First-principles data

We ran HSE on Ca2CuNiGe2 [P-4m2] (remark: without LO-TO splitting) and found that its highest optical phonon frequency at Γ is 222 1/cm.
When Al1 Zn3 [R3̄m] (biaxially strained by +1.5% in the (0001) plane) is calculated with GGA-PBEsol (remark: doubtful: the k-mesh, or the interpolation on it, may be too coarse), the strain energy is 3.367 meV atom⁻¹ and the average in-plane stress (tensile positive) is 1.663 GPa.